Within PBEsol at r²SCAN's lattice, O on N's site next to O on N's site in BN (F-43m) (charge 0, Cs symmetry) is found to have a mean bond length d_O–B over 3 bonds of the defect O that forms the shortest single O–B contact of 1.482 Å and an average O–B bond length (3 bonds) for the defect O atom farther from its nearest B of 1.541 Å.